Computed values

Q: What does HSE06 give for defect complex of a threefold-coordinated vacancy and an adjacent yttrium impurity in HfO2 at Δμ(O) = −3.9 eV?
A: The optical ionization energy of the first trapped electron is 3.12 eV, the correlation energy (U) is 0.800 eV and the Eb is 0.747 eV.